Calculated properties

crystal, space group, system, method, remark, result
trigonal Al₂Ge₂Te₅, #164, at 2 GPa, LDA (VWN), doubtful, DOS within ~0.2 eV of E_F 0.142 states/eV per atom
orthorhombic Mo₂Si₄TiZr, #25, +1% uniaxial strain parallel to [001], LAK, -, DOS within ~0.2 eV of E_F 0.518 states/eV per atom
orthorhombic CrO₂S₂Ta, #65, -, LAK, -, DOS within ~0.2 eV of E_F 0.204 states/eV per atom; DOS spin polarization near E_F 40.37 %; highest spin moment of any atom 2.793 μB
Se₂SiTa₂, -, "2D form, using the Ta₂SiS₂ cell parameters", MS2, -, DOS within ~0.2 eV of E_F 0.326 states/eV per atom
trigonal Pt₃S₂Se₄, #164, -, PBE+D3(BJ), doubtful, DOS within ~0.2 eV of E_F 0.190 states/eV per atom
Ge2SbAuTe5, P3m1, +1% biaxial strain in the (0001) plane, PBE, -, "DOS within ~0.2 eV of E_F 0.665 states/eV per atom; strain energy per atom 0.895 meV/atom; average in-plane normal stress (+ tensile, − compressive) 0.479 GPa"
orthorhombic Bi₃Ga₅P₂, #44, -4.5% (100) biaxial strain, r2SCAN, doubtful, DOS within ~0.2 eV of E_F 0.070 states/eV per atom
tetragonal AgAuCu, #107, using the AgCuIn cell parameters, PW91, -, DOS within ~0.2 eV of E_F 0.297 states/eV per atom; mean carrier speed at the Fermi energy 10.78 10⁵ m/s
orthorhombic C₄Si₄SnV, #44, -, PBE, -, DOS within ~0.2 eV of E_F 0.411 states/eV per atom; DOS spin polarization near E_F 26.51 %; highest spin moment of any atom 1.655 μB
orthorhombic CoMnNiPd, #25, -1% (010) biaxial strain, LDA, -, DOS within ~0.2 eV of E_F 1.246 states/eV per atom; mean carrier speed at the Fermi energy 2.022 10⁵ m/s; DOS spin polarization near E_F -9.38 %; highest spin moment of any atom 2.901 μB
AuIn, P4/mmm, -, PBE, -, DOS within ~0.2 eV of E_F 0.317 states/eV per atom; mean carrier speed at the Fermi energy 11.50 10⁵ m/s
L12 LuAl3, Pm-3m, on the lattice of LuGa3, PBE, -, DOS within ~0.2 eV of E_F 0.361 states/eV per atom; Hill shear modulus 59.20 GPa; Young's modulus (Voigt–Reuss–Hill average) 141.0 GPa; C11 152.1 GPa; C12 38.07 GPa; C44 60.69 GPa
rhombohedral CdNiS₂, #160, -, PBE, -, DOS within ~0.2 eV of E_F 0.726 states/eV per atom; mean carrier speed at the Fermi energy 3.030 10⁵ m/s; DOS spin polarization near E_F -36.23 %; highest spin moment of any atom 0.831 μB
Mn5FeSn2, Amm2, at 15 GPa, PBE, doubtful, DOS within ~0.2 eV of E_F 0.693 states/eV per atom; DOS spin polarization near E_F 23.77 %
rhombohedral As₄BGa₃, #160, using the In₃BAs₄ cell parameters, PBE, doubtful, DOS within ~0.2 eV of E_F 0.028 states/eV per atom
MnCoNi2, Pmmm, -1.6% biaxial strain in the (001) plane, PBEsol, not the ground state, "DOS within ~0.2 eV of E_F 1.330 states/eV per atom; mean carrier speed at the Fermi energy 1.945 10⁵ m/s; DOS spin polarization near E_F 7.71 %; highest spin moment of any atom 2.366 μB; strain energy per atom 8.072 meV/atom; average in-plane normal stress (+ tensile, − compressive) -7.149 GPa"